Computed values

## chromium at the Σ3 (110) twist boundary in body-centered cubic molybdenum, substituting on the most open Mo site, one solute atom per 0.84 nm²
r²SCAN results
remark: this method missed its lab check
E_seg relative to a substitutional site in bulk Mo (negative if bound): 0.03 eV